Simulation summary

Y6PuO12 (space group R-3) was studied in r2SCAN, where its effective mass of conduction electrons within the a–b plane equals 44 mₑ and its electron effective mass along [001] equals 48 mₑ. CaHCl3 (space group No. 14) was studied in HSE06, where its theoretical smallest direct band-gap energy Eg,dir equals 7.19 eV and its theoretical SOC-corrected band gap equals 7.19 eV. Within r2SCAN+U shifted to the HSE06 gap, TlVW2O8 (space group No. 164) is found to have a refractive index in the long-wavelength limit of 1.90, an electronic contribution to the dielectric constant of 3.63, a RI at 589 nm of 1.95, a long-wavelength birefringence of 0.019, a refractive-index anisotropy at 589 nm of 0.015 and an Abbe coefficient of 28. Sc6C2AsSe3 (space group No. 12) was studied in r2SCAN, where its Bader volume averaged over Sc sites equals 10.5 Å3, its Bader volume averaged over C sites equals 19.8 Å3, its Bader volume averaged over As sites equals 27.2 Å3 and its Bader volume averaged over Se sites equals 27.8 Å3. Within r2SCAN+rVV10, C9H21Bi (space group No. 7) is found to have an energy separation between the two highest valence bands of 0.00 eV. Within r2SCAN, AgMg(SO4)2 (space group P21/c) is found to have an avg. Bader charge (Ag) of 1.16 e, an avg. Bader charge (Mg) of 1.80 e, an avg. Bader charge (S) of 4.11 e and an avg. Bader charge (O) of -1.40 e. Within r2SCAN, Zr5BN4 (space group I4/m) is found to have an ε2^inter(3 eV) of 5.9 and an ε2^inter(5 eV) of 9.4. CsGaSe3 (space group No. 14) was studied in r2SCAN+rVV10, where its hole effective mass perpendicular to the bc plane equals 1.1 mₑ, its effective hole mass parallel to b equals 1.5 mₑ and its hole effective mass along c equals 4.3 mₑ. Within r2SCAN, Mg3Rh2Ga9 (space group No. 71) is found to have a resistivity–mean free path product along the worst axis of 28.4 ×10⁻¹⁶ Ω m². Within r2SCAN, Mg2Pd5Pt4 (space group No. 2) is found to have a Bader volume averaged over Mg sites of 5.2 Å3, a Bader volume averaged over Pd sites of 16.4 Å3 and a Bader volume averaged over Pt sites of 18.7 Å3. Within r2SCAN, V4NiRh4 (space group No. 139) is found to have a D(EF) of 1.00 per eV per atom. PrNi2Sn2 (space group I4/mmm) was studied in r2SCAN, where its resistivity–mean free path product along the worst axis equals 13.4 ×10⁻¹⁶ Ω m².